DFT results

* bixbyite diindium trioxide [Ia3̄], Ga–N complex (Ga_{In}–N_{O}), charge +3, spin 1, on the In site with 6 O at a mean 2.19 Å, about C1 symmetry, nucleus: In with 6 O at 2.09 to 2.48 Å, 3.36 Å from the atom with the most spin: HSE (remark: the ground state is unsure; the isotropic part lacks core polarization) isotropic part of the ¹¹⁵In hyperfine interaction 1.91 MHz, ¹¹⁵In dipolar hyperfine coupling T (A∥ = A_iso + 2T) 2.76 MHz